First-principles data

Sc2Pt3Sn in P-3m1 by SevenNet-l3i5 (machine-learned potential) -> formation enthalpy -1.05 eV per atom
LaAg3Al2 in P6/mmm, gold-on-silver substitution (AuAg), 16.7% Au-doped by WC -> mean density of states in a window of roughly ±0.4 eV centred on EF 0.555 states/eV per atom
Nb3Au in P4/mmm, (110) surface plane, film 11.9 angstroms in thickness by HSE06 -> electron work function 4.42 eV
Ca4MgS5 in Immm, neutral Ca vacancy (site 2 of 2), 30-atom cell by DD-r²SCANH (remark: doubtful) -> net spin magnetisation per cell 0.500 μ_B, maximum local spin moment 0.118 μ_B
GeSiC in I4_1md, (110) surface plane, film 7.1 angstroms in thickness by HSE06 -> VBM depth below vacuum 5.54 eV
CsRbPb2Bi2 in Imm2 by N12 (remark: doubtful: it includes the strain energy of another functional's geometry) -> formation enthalpy -0.21 eV per atom
MgSiSbAs in I212121 by PBEsol -> Hill shear modulus 22.42 GPa, Young's modulus (Voigt–Reuss–Hill average) 58.87 GPa, Voigt-Reuss-Hill Poisson ratio ν_VRH 0.313, isotropic aggregate VP 4.582 km/s, transverse acoustic velocity vT in polycrystalline form 2.391 km/s, ΘD (elastic) 267.6 K
Sr2AuSb in Fm-3m, (110) surface, 13.7 Å film by PBEsol -> VBM depth below vacuum 3.18 eV